## Au5Ag4Zn4 [P-1], neutral gold interstitial, 26-atom cell, from the pure elements
DFT (r2SCAN) results
remark: doubtful: the cell, or its vacuum, may be too small for this result
energy of formation: 1.0 eV

## PdAu2Cu2Zn2 [C2/m], (001) facet, 18.8 Å film
DFT-PBEsol results
work function φ: 4.7 eV

## YAlO3 [R-3c]
DD-r2SCANH results
calculated largest spacing between adjacent energy levels near the Fermi level: 7.880 eV
calculated HOMO-LUMO energy gap ΔE_HL: 7.880 eV

## PtPd5GeSi2 [Amm2], (010) surface, 11.2 Å film
DFT-PBEsol results
γ_surf: 1.7 J m⁻²

## Co4PdPt2Mn2 [C2/m]
DFT (r2SCAN) results
calculated bandgap energy: 0.0 eV

## Ca2RuRhO6 [C2/m]
hybrid DFT (HSE06) results
density of states N(E) averaged over approximately E_F ± 0.2 eV: 0.138 states/eV per atom
spin polarization near the Fermi level: -99.99 %
maximum site-projected spin moment: 1.303 μ_B

## Hf2ZrS3Se3 [P31m]
MACE-MPA-0+D3(BJ) (machine-learned potential) results
incompressibility: 35 GPa

## Rh5Sn [Cmmm], (010) facet, 17.4 Å film
DFT (LDA) results
density of states N(E) averaged over approximately E_F ± 0.2 eV: 1.287 states/eV per atom